crystal	space group	case	method	remark	result
Si	-	bismuth at a substitutional site paired with sulfur at a substitutional site, net magnetization 0 μB (q = +1), 1 μB (q = 0)	DFT (r2SCAN)	it has rearranged away from the named sites; depends on the cell's size; such barriers missed their lab check, and real ones can be far lower	Marcus activation energy for electron capture by the defect in charge state +1 0.02 eV
HfO<sub>2</sub>	Pca2<sub>1</sub>, #29	tungsten-on-hafnium substitution, net magnetization 0 μB (q = +2), 1 μB (q = +1)	hybrid DFT (HSE06)	such barriers missed their lab check, and real ones can be far lower	Marcus activation energy for electron capture by the defect in charge state +2 1.15 eV; classical h⁺ capture barrier (CCD curve crossing, q<sub>initial</sub> = +1) 1.24 eV; hole capture barrier from Marcus theory (initial charge state +1) 1.05 eV
HfO<sub>4</sub>Zr	Pc, #7	aluminum-on-zirconium substitution paired with a hydrogen interstitial, net magnetization 0 μB (q = 0), 1 μB (q = -1)	HISS	one charge is never the lowest (negative U); from an extrapolated curve; such barriers missed their lab check, and real ones can be far lower	Marcus activation energy for electron capture by the defect in charge state 0 0.09 eV
β-Ga<sub>2</sub>O<sub>3</sub>	-	phosphorus-on-oxygen substitution, O site with Ga coordination number 3 and average bond distance 1.91 Å, supercell moment 0 μB for charge +1, 1 μB for charge 0, metastable atomic arrangement for charge +1	HISS	a lower electronic state was found; one charge is never the lowest (negative U); other motions may carry the capture; one vibration describes it poorly; the host also self-traps holes; from an extrapolated curve; such barriers missed their lab check, and real ones can be far lower	hole capture barrier from Marcus theory (initial charge state 0) 0.12 eV
zinc-blende SiGe	F-43m	Au on Si's site, an ordered alloy, net spin 2 μB at charge +1 and 1 μB at charge 0	DFT (r2SCAN)	the spin is unsure; a lower electronic state was found; other motions may carry the capture; such barriers missed their lab check, and real ones can be far lower	Marcus activation energy for electron capture by the defect in charge state +1 1.91 eV
3C-SiC	F-43m	F on C's site, net spin 1 μB at charge +2 and 0 μB at charge +1	DD-r²SCAN	other motions may carry the capture; one vibration describes it poorly; such barriers missed their lab check, and real ones can be far lower	Marcus activation energy for electron capture by the defect in charge state +2 0.08 eV
wurtzite GaN	P63mc	P on N's site next to interstitial F, net spin 1 μB at charge 0 and 0 μB at charge -1	DFT (r2SCAN)	one charge is never the lowest (negative U); from an extrapolated curve; such barriers missed their lab check, and real ones can be far lower	Marcus activation energy for electron capture by the defect in charge state 0 0.35 eV; classical h⁺ capture barrier (CCD curve crossing, q<sub>initial</sub> = -1) 0.03 eV; hole capture barrier from Marcus theory (initial charge state -1) 0.00 eV
alpha-quartz O<sub>2</sub>Si	P3<sub>2</sub>21, #154	aluminum-on-silicon substitution paired with a germanium-on-silicon substitution, total spin moment of 2 μB in the +1 charge state and 1 μB in the 0 charge state, with a metastable structure in the +1 charge state	DD-r²SCAN	the pair isn't bound at some charges; such barriers missed their lab check, and real ones can be far lower	hole capture barrier from Marcus theory (initial charge state 0) 0.00 eV